r2SCAN gives lanthanum palladium oxide (La3Pd3O11) (Pn-3, No. 201) a crystal density of 7.15 g/cc, a formation energy with respect to competing phases of -11 meV atom⁻¹, a cohesive energy (E_coh) of 5.23 eV/atom and an electronic DOS g(EF) of 0.38 per eV per atom.
r2SCAN+U predicts that calcium copper platinum oxide (CaCu3Pt4O12) (Im-3, No. 204) has a crystal density of 9.45 g/cc and a formation energy with respect to competing phases of 35 meV atom⁻¹.
r2SCAN predicts that CsLaV2O7 (P63/mmc) has a crystal density of 3.32 g/cc, a formation energy with respect to competing phases of 64 meV atom⁻¹ and a cohesive energy (E_coh) of 5.97 eV/atom.
r2SCAN predicts that NaTaN2 (Fd-3m) has a crystal density of 8.44 g/cc, a formation energy with respect to competing phases of 65 meV atom⁻¹ and a cohesive energy (E_coh) of 5.70 eV/atom.